Simulation summary

r2SCAN run on Ca3SiO (Imma, orthorhombic), neutral vacancy on the Ca sublattice (V_Ca), 8g site at (0.25, 0.52, 0.25), under Ca-rich conditions finished: formation energy of the unrelaxed defect = 2.79 eV, ΔM_tot = 0.0 Bohr magnetons
HSE06 run on rutile GeO2 (P4_2/mnm, tetragonal), N-Si pair (N_O–Si_Ge) finished: binding energy of the complex for EF at midgap (isolated defects minus complex) = 0.07 eV, binding energy of the complex for EF at the CBM (isolated defects minus complex) = -0.13 eV, binding energy of the complex for neutral defects (isolated defects minus complex) = 0.07 eV
r2SCAN run on PdP2 (C2/c), self-trapped electron (remark: no self-trapped carrier was found) finished: energy gain upon self-trapping = 0.00 eV
HSE06 run on monoclinic HfO2 (P21/c), C on O's site next to interstitial H (remark: C_O–H_i(+7) may not be converged) finished: metastable E(+7/+6) - E_VBM = 2.16 eV, metastable E_CBM - E(+7/+6) = 3.53 eV
r2SCAN run on BaMg2(PO4)2(01-12) slab (R-3, rhombohedral), O termination above Mg, O and O finished: outward relaxation of surface O atoms relative to the slab center = 0.04 Å
r2SCAN+rVV10 run on LiBiO2 (Ibam) finished: layer thickness d (between outermost atomic centres) = 5.89 Å, center-to-center distance between adjacent layers in the bulk = 9.07 Å, closest interlayer contact distance = 3.17 Å
r2SCAN with HSE06 band edges run on MgCd2ZnO4 (Imma, orthorhombic), vacancy on the Zn sublattice (V_Zn) finished: number of unpaired electrons per defect of charge -1 = 1, number of unpaired electrons per defect of charge -2 = 0.00
r2SCAN run on SrGeO3 (Pm-3m), (100) surface, ending in half a plane of SrO over GeO2, from the bulk band edges finished: CBM depth below vacuum = 4.2 eV
r2SCAN with HSE06 band edges run on Sc2In4O9 (P-3c1, trigonal), vacancy on the O sublattice (V_O), Wyckoff site 12g, x = 0.04, y = 0.36, z = 0.92 (remark: further charges may be stable) finished: PL FWHM (300 K, hole capture, initial charge +1) = 0.60 eV
HSE06 run on Si3N4, In migration by the interstitial mechanism, β-phase, charge +1 (remark: this method missed its lab check) finished: migration barrier along [0 0 1] = 0.05 eV
r2SCAN run on pyrochlore iridate Y2Ir2O7, neutral vacancy on the Y sublattice (V_Y), yttrium-rich environment finished: formation energy E_f = 9.0 eV
r2SCAN+U run on CrV3O9(10-1) slab (C2/c, monoclinic), O termination above O finished: surface energy γ̄ (mean of top and bottom surfaces) = 0.73 J/m^2, position of filled surface states above the valence band edge = 0.94 eV, directionally averaged mean tensile surface stress f = -0.1 N/m
HSE06 run on Y6WO12 (R-3), interstitial W finished: E(+6/+5) - E_VBM = 1.72 eV, E_CBM - E(+6/+5) = 2.82 eV, E(+5/+4) - E_VBM = 1.72 eV, E_CBM - E(+5/+4) = 2.81 eV, E(+4/+3) - E_VBM = 2.70 eV, E_CBM - E(+4/+3) = 1.83 eV
r2SCAN+rVV10 run on HgxPb1−xTe (x = 0.636) (Cm, monoclinic), disordered solid solution (remark: The cell didn't keep the structure that is given, since its atoms moved up to 2.8 Å from their sites and it was strained by 33%, so its values are those of a distorted form; The semilocal gap was 0.11 eV narrower at other k-points than at the end members' valleys, so the gap is too wide by about that) finished: E_form = -0.2 eV per atom
r2SCAN with HSE06 band edges run on Mg2Mo3O8 (P6_3mc, hexagonal), vacancy on the O sublattice (V_O), multiplicity 6, Wyckoff letter c, fractional position 0.49, 0.51, 0.58 finished: E(+2/+1) - E_VBM = 1.38 eV, E_CBM - E(+2/+1) = 1.60 eV, E(+1/0) - E_VBM = 1.67 eV, E_CBM - E(+1/0) = 1.31 eV, E(0/−1) - E_VBM = 2.61 eV, E_CBM - E(0/−1) = 0.37 eV
HSE06 run on AgMg2GaTe4(101) slab (I-42m, tetragonal), a half-occupied layer of Ag termination above Te, from the bulk band edges finished: IP = 5.8 eV
r2SCAN run on YCoGa (Pnma), (101) surface, ending in Y over YGa finished: E_vac − EF = 3.1 eV
r2SCAN run on Ti5Si3 (P63/mcm), dilute Ca solute (remark: it replaces Ti; with a chemical potential of -0.71 eV for the replaced atom) finished: solution enthalpy referenced to the pure solute element = 1.35 eV
r2SCAN run on Y4C3 (I-43d), (110) surface, ending in half a plane of Y over Y, from the bulk band edges finished: IP = 3.2 eV
r2SCAN with HSE06 band edges run on cubic antiperovskite Ca3GeO (Pm-3m, cubic), Tm substitutional on Ca (Tm_Ca), at the chemical potential limit most favorable to the defect finished: energy of defect formation with the Fermi level at the gap centre = 0.40 eV
r2SCAN+rVV10 run on PdRhSe4 (P2/m) finished: distance between the nearest rhodium and selenium atoms = 2.46 Å, distance between the nearest palladium and selenium atoms = 2.50 Å
PBE0 run on ordered Hf0.5Zr0.5O2 (Pc, monoclinic), Al-C pair (Al_Hf–C_O), ordered alloy (remark: the host may rearrange around C_O(+4)) finished: binding energy of the complex for Al_Hf[−1] + C_O[+4] -> (Al_Hf-C_O)[+3] (isolated defects minus complex) = 2.84 eV
HSE06 run on Ruddlesden–Popper Ca3Mn2O7(110) slab (Cmc2_1, orthorhombic), O (out of CaO) termination above Ca (out of CaO) and O, from the bulk band edges finished: CBM depth below vacuum = 4.2 eV
r2SCAN+U run on K4Fe2O5(011) slab (P2_1/c, monoclinic), O termination above K finished: surface energy γ = 0.7 J/m^2
r2SCAN with HSE06 band edges run on orthoenstatite MgSiO3, interstitial H (H_i), at the chemical potential limit most favorable to the defect finished: energy of defect formation with the Fermi level at the gap centre = 1.40 eV
r2SCAN run on BaAuSF (Cmme, orthorhombic), small electron polaron finished: energy gain upon self-trapping = 0.08 eV, trap level below the conduction band edge = 1.05 eV, strain energy of the distorted lattice = 0.97 eV
r2SCAN run on Tm2Pt (Pnma), (001) surface, ending in Tm over Pt finished: isotropic part of the surface stress tensor (positive for tension) = 1.0 N/m
r2SCAN+rVV10 run on NpSnBr6 (C2/m) finished: distance between the nearest neptunium and bromine atoms = 2.75 Å, distance between the nearest tin and bromine atoms = 2.93 Å
r2SCAN+rVV10 run on Sn3Te4(01-12) slab (R-3m, rhombohedral), a half-occupied layer of Te termination above Sn, a half-occupied layer of Te and Sn finished: isotropic part of the surface stress tensor (positive for tension) = 0.3 N/m
r2SCAN+rVV10 with HSE06 band edges run on Ba2InSbSe5 (Cmc2_1, orthorhombic), Sb-on-In antisite defect (Sb_In), at the chemical potential limit most favorable to the defect (remark: further charges may be stable; By its imaginary polar vibration the perfect crystal would distort at 0 K, and these numbers are for the undistorted form) finished: defect formation energy ΔHD,q (q = +2, EF = EV) = -0.41 eV, defect formation energy ΔHD,q (q = +1, EF = EV) = -0.06 eV, defect formation energy ΔHD,q (q = 0, EF = EV) = 0.39 eV
r2SCAN with HSE06 band edges run on AlN, Y substitutional on Al (Y_Al) finished: ZPL position for electron capture by a center of charge +1 = 5.11 eV, relaxation energy E_rel (electron capture, initial charge +1) = 0.66 eV, mean energy of the phonons coupled to electron capture by a center of charge +1 = 73 meV, lower-bound estimate of the Huang–Rhys parameter S for electron trapping in charge state +1 = 9.1, classical energy barrier to non-radiative electron capture by the defect in charge state +1 = 7.46 eV, peak emission energy Eem for electron capture at charge +1 (if radiative) = 4.45 eV
r2SCAN+rVV10 run on Sn2TeS6 (P-31m, trigonal) finished: calculated electronic band gap of a single layer = 1.38 eV, calculated minimum vertical band gap of the free-standing layer = 1.95 eV, calculated monolayer band gap with spin-orbit coupling = 1.35 eV